Simulation summary

## pre-reactive complex for the protonolysis reaction Ti(OH)Br3 + H2O → Ti(OH)2Br2 + HBr in the gas phase, singlet state
ωB97X-D3(BJ) results
hydrogen–bromine distance for the bond that the reaction forms: 2.61 angstrom
bond order (Mayer) of the H–Br bond formed on going from reactants to products: 0.03

## the gas-phase protolysis TiBr3F + HF → TiBr2F2 + HBr
ωB97X-D3(BJ) results
length of the newly formed H–Br bond in the second product: 1.42 angstrom
Mayer bond order of the new H-Br bond in the second product: 0.99

## BBr2OCH3 + CH3OH → BBr(OCH3)2 + HBr protolysis transition state in the gas phase, on the singlet potential energy surface
ωB97X-D3(BJ) results
H···Br separation in the nascent bond: 1.86 angstrom
Mayer bond order of the forming H-Br bond: 0.40